## reaction Ru(acac)2(CO)2* → Ru(acac)(CO)2* + acac* on Al-terminated RuAl(100) precovered with 1.9 CH3CH(CH2)CH3 per nm², 1.61 nm² cell, acac: acetylacetonate
r2SCAN+rVV10//rev-vdW-DF2 results
remark: the same calculation in rev-vdW-DF2 missed its lab check on clean surfaces' barriers
activation barrier from the adsorbed reactant: 0.28 eV

## the reaction RhCl(CO)2* → Rh(CO)2* + Cl* on Si-terminated MnP-type RhSi(011) (axes b < a < c) precovered with 12.6 Si per nm², 1.58 nm² cell
RPBE//rev-vdW-DF2 results
remark: the surface itself rearranges; an adsorbed state may be short-lived; it may split as it lands; the saddle has no imaginary mode on a rigid slab; the search may have missed a lower arrangement of the layer; the saddle is mainly another motion than the bond's breaking
activation barrier from the adsorbed reactant: 0.13 eV

## the reaction cyclo[C(CHCH)CHCHCHCH]* → CHCHCHCHCCHCH* on Rh(100)
optB88-vdW//rev-vdW-DF2 results
remark: the same calculation in rev-vdW-DF2 missed its lab check
activation barrier from the adsorbed reactant: 1.08 eV

## reaction Ir(acac)3* → Ir(CH$_3$C(O)CC(CH$_3$)O)(acac)2* + H* on Ir(211) precovered with 5.5 CH$_3$ per nm², 1.82 nm² cell, acac: acetylacetonate
RPBE//rev-vdW-DF2 results
remark: the reactant is unbound in this method, so this means little
activation barrier from the adsorbed reactant: 0.91 eV

## the reaction tmm* → CH2CCH2* + CH2* on Al-terminated NiAl(100), tmm: trimethylenemethane
r2SCAN+rVV10//rev-vdW-DF2 results
remark: the same calculation in rev-vdW-DF2 missed its lab check
activation barrier from the adsorbed reactant: 2.20 eV

## CH$_3$CHCH* → CH$_3$CCH* + H* step on Al-terminated D0₂₃-ZrAl$_3$(110)
RPBE//rev-vdW-DF2 results
activation barrier from the adsorbed reactant: 1.34 eV

## loss of one H atom from adsorbed CH$_3$CH(CH$_3$)OH to the Ru(0001) surface, leaving CH$_3$CH(CH$_3$)O* and H*, at a CH$_2$CHCH$_2$ precoverage of 2.9 per nm², 1.02 nm² surface supercell
optB88-vdW//rev-vdW-DF2 results
remark: the same calculation in rev-vdW-DF2 missed its lab check on clean surfaces' barriers
activation barrier from the adsorbed reactant: 0.51 eV

## the reaction CH2N(CH)CH2CH2N* → CHN(CH)CH2CH2N* + H* on Co/Si-terminated CoSi2(110)
rev-vdW-DF2 results
remark: this method missed its lab check
activation barrier from the adsorbed reactant: 0.53 eV

## loss of one H atom from adsorbed CH$_3$OH to the Mo(110) surface, leaving CH$_2$OH* and H*, at a CO precoverage of 7.1 per nm², 1.12 nm² surface supercell
RPBE//rev-vdW-DF2 results
activation barrier from the adsorbed reactant: 1.03 eV
reverse activation barrier from the separately adsorbed products: 0.67 eV
energy of the transition state less that on the clean surface, both relative to the gas: 0.05 eV

## Hf(N(CH$_3$)$_2$)3(NH$_3$)* ⟶ Hf(N(CH$_3$)$_2$)3* + NH$_3$* at the Hf/N-terminated HfN(100) surface
rev-vdW-DF2 results
remark: this method missed its lab check; the barrier may be too low, as DFT didn't follow the whole path
activation barrier from the adsorbed reactant: 0.86 eV

## CH$_2$CCHC* → CHCCHC* + H*, Al/Cu-terminated θ-CuAl$_2$(101)
RPBE//rev-vdW-DF2 results
remark: the surface itself rearranges
activation barrier from the adsorbed reactant: 1.68 eV

## reaction Mo(N(CH3)2)4* → Mo(CH3NCH2)(N(CH3)2)3* + H* on Si-terminated tetragonal MoSi2(112) precovered with 3.6 N(CH3)2 per nm², 1.65 nm² surface supercell
optB88-vdW//rev-vdW-DF2 results
remark: the same calculation in rev-vdW-DF2 missed its lab check on clean surfaces' barriers
activation barrier from the adsorbed reactant: 1.02 eV
energy of the transition state relative to the gas-phase reactant: 0.05 eV

## reaction Al(CH3CH(CH2)CH3)3* → Al(CH3CH(CH2)CH3)2* + CH3CH(CH2)CH3* on Al/Sc-terminated Al3Sc(111) precovered with 2.5 CH3CH(CH2)CH3 per nm², 2.03 nm² surface supercell
RPBE//rev-vdW-DF2 results
remark: the reactant is unbound in this method, so this means little
activation barrier from the adsorbed reactant: 0.42 eV

## elementary step Nb(CH$_3$)$_3$Cl$_2$* → Nb(CH$_2$)(CH$_3$)$_2$Cl$_2$* + H* on the Si termination of NbSi$_2$(10$\bar{1}$2) at 7.8 nm⁻² Cl precoverage, 1.53 nm² surface supercell
r2SCAN+rVV10//rev-vdW-DF2 results
remark: the same calculation in rev-vdW-DF2 missed its lab check on clean surfaces' barriers; the surface itself rearranges; an adsorbed state may be short-lived; the layer has a lower arrangement that the search missed; the layer rearranges into a higher form than its reference, and a lower one may exist
activation barrier from the adsorbed reactant: 1.87 eV

## SiCl$_2$CH$_3$_ad → CH$_3$_ad + SiCl$_2$_ad on NiSi(010) (Ni/Si-term., b < a < c)
r2SCAN+rVV10//rev-vdW-DF2 results
remark: the same calculation in rev-vdW-DF2 missed its lab check
activation barrier from the adsorbed reactant: 1.05 eV

## decomposition of adsorbed CH$_3$C(CH$_3$)CH$_3$ to adsorbed CH$_3$C(CH$_2$)CH$_3$ and adsorbed H on silicon-terminated tetragonal WSi$_2$(112) with 14.5 extra silicon atoms preadsorbed per square nanometer, 1.24 nm² surface supercell
rev-vdW-DF2 results
remark: this method missed its lab check on clean surfaces' barriers; the surface itself rearranges; the layer rearranges into a lower form than its reference; an adsorbed state may be short-lived; the search may have missed a lower arrangement of the layer
activation barrier from the adsorbed reactant: 1.75 eV